First-principles data

PBE0-D3(BJ)/SMD//B3LYP-D4 with no outer waters gives the aqueous equilibrium [Cd(H2O)7]²⁺ + C6H4O2²⁻ ⇌ [Cd(C6H4O2)(H2O)3] + 4 H2O (ligand, in any protonation state: catecholate) (remark: the same calculation in ωB97M-V/SMD missed its lab check; the method's mean absolute error on like measurements is 8.8 log units) a log stability constant (log₁₀ K) at 25 °C of 23.4.